{"formula": "MgZnTe2", "sg": "P-4m2", "xc": "r2SCAN+rVV10 and r2SCAN", "peak center of the strongest Raman line [cm^-1]": 55, "percent of the area under the Raman spectrum due to the strongest band": 70, "Raman scattering efficiency S of the strongest mode [×10⁻⁹ per cm per sr]": 91, "Raman efficiency (total) [×10⁻⁹ per cm per sr]": 130, "Tr(ε∞)/3": 6.26}
{"formula": "Cu3TeS3F", "sg": "R3m", "xc": "DFT-r2SCAN", "peak center of the strongest Raman line [cm^-1]": 359, "percent of the area under the Raman spectrum due to the strongest band": 53, "Raman scattering efficiency S of the strongest mode [×10⁻⁹ per cm per sr]": 67000, "Raman efficiency (total) [×10⁻⁹ per cm per sr]": 130000, "Tr(ε∞)/3": 9.61}
{"formula": "copper tin phosphide (Cu4SnP10)", "sg": "#160", "xc": "DFT-r2SCAN", "peak center of the strongest Raman line [cm^-1]": 101, "percent of the area under the Raman spectrum due to the strongest band": 37, "Raman scattering efficiency S of the strongest mode [×10⁻⁹ per cm per sr]": 31000, "Raman efficiency (total) [×10⁻⁹ per cm per sr]": 83000, "Tr(ε∞)/3": 14.31}
{"formula": "titanium ruthenium telluride (TiRuTe)", "sg": "#216", "xc": "DFT-r2SCAN", "peak center of the strongest Raman line [cm^-1]": 232, "percent of the area under the Raman spectrum due to the strongest band": 90, "Raman scattering efficiency S of the strongest mode [×10⁻⁹ per cm per sr]": 8000, "Raman efficiency (total) [×10⁻⁹ per cm per sr]": 8900, "Tr(ε∞)/3": 17.20}
{"formula": "Te2O3F2", "sg": "P-1", "xc": "r2SCAN+rVV10 and r2SCAN", "peak center of the strongest Raman line [cm^-1]": 686, "percent of the area under the Raman spectrum due to the strongest band": 20, "Raman scattering efficiency S of the strongest mode [×10⁻⁹ per cm per sr]": 490, "Raman efficiency (total) [×10⁻⁹ per cm per sr]": 2400, "Tr(ε∞)/3": 4.02}
{"formula": "half-Heusler TaIrGe", "xc": "DFT-r2SCAN", "peak center of the strongest Raman line [cm^-1]": 180, "percent of the area under the Raman spectrum due to the strongest band": 97, "Raman scattering efficiency S of the strongest mode [×10⁻⁹ per cm per sr]": 6300, "Raman efficiency (total) [×10⁻⁹ per cm per sr]": 6500, "Tr(ε∞)/3": 16.47}
{"formula": "CuGaGeTe4", "sg": "#82", "xc": "r2SCAN+rVV10 and r2SCAN", "peak center of the strongest Raman line [cm^-1]": 133, "percent of the area under the Raman spectrum due to the strongest band": 41, "Raman scattering efficiency S of the strongest mode [×10⁻⁹ per cm per sr]": 69000, "Raman efficiency (total) [×10⁻⁹ per cm per sr]": 170000, "Tr(ε∞)/3": 12.98}
{"formula": "beta-lithium phosphate", "xc": "DFT-r2SCAN", "peak center of the strongest Raman line [cm^-1]": 933, "percent of the area under the Raman spectrum due to the strongest band": 64, "Raman scattering efficiency S of the strongest mode [×10⁻⁹ per cm per sr]": 46, "Raman efficiency (total) [×10⁻⁹ per cm per sr]": 73, "Tr(ε∞)/3": 2.44}
{"formula": "MoTeSe", "sg": "R3m", "xc": "r2SCAN+rVV10 and r2SCAN", "peak center of the strongest Raman line [cm^-1]": 205, "percent of the area under the Raman spectrum due to the strongest band": 84, "Raman scattering efficiency S of the strongest mode [×10⁻⁹ per cm per sr]": 8400, "Raman efficiency (total) [×10⁻⁹ per cm per sr]": 10000, "Tr(ε∞)/3": 14.61}
{"formula": "calcium platinum oxide (CaPtO3)", "sg": "#63", "xc": "DFT-r2SCAN", "peak center of the strongest Raman line [cm^-1]": 573, "percent of the area under the Raman spectrum due to the strongest band": 41, "Raman scattering efficiency S of the strongest mode [×10⁻⁹ per cm per sr]": 1200, "Raman efficiency (total) [×10⁻⁹ per cm per sr]": 2900, "Tr(ε∞)/3": 6.39}
{"formula": "Zn2GeSe4", "sg": "#121", "xc": "DFT-r2SCAN", "peak center of the strongest Raman line [cm^-1]": 207, "percent of the area under the Raman spectrum due to the strongest band": 42, "Raman scattering efficiency S of the strongest mode [×10⁻⁹ per cm per sr]": 2500, "Raman efficiency (total) [×10⁻⁹ per cm per sr]": 6000, "Tr(ε∞)/3": 6.70}
{"formula": "ZnInGaSe3S", "sg": "#1", "xc": "r2SCAN+rVV10 and r2SCAN", "peak center of the strongest Raman line [cm^-1]": 159, "percent of the area under the Raman spectrum due to the strongest band": 33, "Raman scattering efficiency S of the strongest mode [×10⁻⁹ per cm per sr]": 1600, "Raman efficiency (total) [×10⁻⁹ per cm per sr]": 5000, "Tr(ε∞)/3": 6.41}
{"formula": "wurtz-stannite Cu2HgSiS4", "xc": "DFT-r2SCAN", "peak center of the strongest Raman line [cm^-1]": 276, "percent of the area under the Raman spectrum due to the strongest band": 31, "Raman scattering efficiency S of the strongest mode [×10⁻⁹ per cm per sr]": 5300, "Raman efficiency (total) [×10⁻⁹ per cm per sr]": 17000, "Tr(ε∞)/3": 8.07}
{"formula": "barium zinc titanium oxide (BaZn2Ti2O7)", "sg": "#44", "xc": "DFT-r2SCAN", "peak center of the strongest Raman line [cm^-1]": 158, "percent of the area under the Raman spectrum due to the strongest band": 11, "Raman scattering efficiency S of the strongest mode [×10⁻⁹ per cm per sr]": 120, "Raman efficiency (total) [×10⁻⁹ per cm per sr]": 1100, "Tr(ε∞)/3": 4.59}
{"formula": "calcium fluoride (CaF2)", "sg": "#225", "xc": "DFT-r2SCAN", "peak center of the strongest Raman line [cm^-1]": 328, "percent of the area under the Raman spectrum due to the strongest band": 100, "Raman scattering efficiency S of the strongest mode [×10⁻⁹ per cm per sr]": 14, "Raman efficiency (total) [×10⁻⁹ per cm per sr]": 14, "Tr(ε∞)/3": 2.19, "lab value": "electronic permittivity = 2.04"}
{"formula": "Li4(OH)3Cl", "sg": "#11", "xc": "DFT-r2SCAN", "peak center of the strongest Raman line [cm^-1]": 3791, "percent of the area under the Raman spectrum due to the strongest band": 33, "Raman scattering efficiency S of the strongest mode [×10⁻⁹ per cm per sr]": 40, "Raman efficiency (total) [×10⁻⁹ per cm per sr]": 120, "Tr(ε∞)/3": 2.25}